First-principles data

Formula & Symmetry & Functional & Reflectance at a wavelength of 450 nm [%] & Reflectance at a wavelength of 550 nm [%] & Reflectance at a wavelength of 633 nm [%] & Reflectance at a wavelength of 650 nm [%] \\
\hline
Ta2IrSi2 & C2/m & r²SCAN & 49 & 52 & 53 & 53 \\